Simulation summary

Formula & Symmetry & Case & Functional & Remark & Surface energy [J/m²] & experiment \\
\hline
pyrite-type CdS$_2$ (001) surface & - & 9.4 Å film & DFT-PBE & - & 0.26 & - \\
InGa$_2$SbAs$_2$ (11$\bar{2}$0) surface & No. 156 & 6.4 Å film & DFT-PBE & - & 0.48 & - \\
Li3Ga2 & R-3m & (0001) surface, 4.6 Å film & DFT-PBE & - & 0.66 & - \\
platinum diantimonide (11$\bar{2}$0) surface & No. 164 & 3.9 Å film & DFT-PBEsol & - & 0.70 & - \\
NbP & I41md & (110) surface, 5.8 Å film & DFT-PBE & doubtful: it includes the strain energy of another functional's geometry & 2.20 & - \\
Sc$_2$Ta$_2$GaAs (110) surface & No. 22 & 4.5 Å film & DFT-PBE & - & 1.52 & - \\
wurtzite cadmium sulphide (10$\bar{1}$0) surface & No. 186 & 10.9 Å film & PET-MAD-S 1.6 (machine-learned potential) & - & 0.41 & - \\
hcp gold (0001) surface & - & 17.0 Å film & DFT (LDA) & doubtful: it includes the strain energy of another functional's geometry & 1.12 & Au (Fm-3m): mean surface energy = 1.37 J/m² \\